Calculated properties

HfSnSe2Te2 (space group #10) / r2SCAN meta-GGA (remark: doubtful: it includes the strain energy of another functional's geometry) / formation energy from the elements: -0.72 eV/atom
Li4ZrCO6 (space group C2), at 16 GPa / r2SCAN meta-GGA / cell volume per atom: 9.0 A^3/atom
BiSc2F9 (space group Cmmm) / DFT (PBEsol) / cell volume per atom: 18.5 A^3/atom
ScInN2 (space group #166), +3.6% equibiaxial strain in (0001), other strain components zero / DFT (PBEsol) / lowest zone-center optical phonon frequency (negative if imaginary): 105.3 1/cm
Ta3WC4 (space group #166), 10 GPa / DFT (PBEsol) / volume change: -2.619 %
CrCl3, sheet, on the lattice of CrBr3 / r2SCAN meta-GGA / EA: 5.50 eV
hexagonal Li3Sb (space group P63/mmc) / DFT (PBEsol) / hole effective mass (harmonic mean over directions): 0.435 mₑ
Al5AsSb4 (space group #123) / optB86b-vdW (remark: doubtful: it includes the strain energy of another functional's geometry) / formation energy from the elements: 0.18 eV/atom
Mg2La (space group P63/mmc) / TPSS / D(E) averaged from about 0.2 eV below to about 0.2 eV above E_F: 0.942 states/eV per atom
In8NAs4Sb3 (space group #156) / DFT (PBEsol) / cell volume per atom: 28.8 A^3/atom
RbGaO2 (space group #227) / DFT (PBEsol) (remark: doubtful) / hole effective mass (harmonic mean over directions): 2.667 mₑ
HfTi2Si2 (space group #139), (110) biaxial strain, ε = +1.2% / DFT (PBEsol) / D(E) averaged from about 0.2 eV below to about 0.2 eV above E_F: 0.691 states/eV per atom
Ta3VO10 (space group Amm2) / PET-MAD-S 1.6 (machine-learned potential) / cell volume per atom: 16.3 A^3/atom
Ga7AlP2As6 (space group #146) / PET-OMAD-S (machine-learned potential) / formation energy from the elements: -0.22 eV/atom
Si8C3Ge5 (space group Cm), -1.2% biaxial strain in the (001) plane / DFT (PBEsol) / lattice constant a: 23.57 angstrom / b-axis length: 3.473 angstrom / c-axis lattice parameter: 6.540 angstrom / mass per unit volume: 3.890 g/cc / mean nearest-neighbour distance: 2.106 angstrom / shortest C nearest-neighbour distance: 1.857 angstrom
AlGa5P6 (space group #8) / r2SCAN meta-GGA / hole effective mass (harmonic mean over directions): 0.248 mₑ